Calculated properties

According to DD-PBE0 on HSE06 geometries, Ga on Zr's site next to Ge on Zr's site in monoclinic ZrO2 in P21/c (charge 0, spin 1/2, about C1 symmetry, nucleus: Zr with 7 O at 2.09 to 2.25 Å, 3.36 Å from the atom with the most spin) (remark: a lower, rearranged state exists; the isotropic part lacks core polarization) has a ⁹¹Zr anisotropic hyperfine coupling constant b (A∥ = a + 2b) of 0.21 MHz.